Computed values

| formula | symmetry | method | n_o(589 nm) | refractive index along the c axis at 589 nm |
|---|---|---|---|---|
| CeNi(PO4)2 | P-3m1 | r²SCAN+U shifted to the HSE06 gap | 2.30 | 2.22 |